| crystal | space group | method | cohesive energy [eV per atom] |
|---|---|---|---|
| kesterite Cu2ZnGeS4 | I-4 | r²SCAN | 3.69 |
| Pb2Pd | I4/mcm, no. 140 | r²SCAN | 3.46 |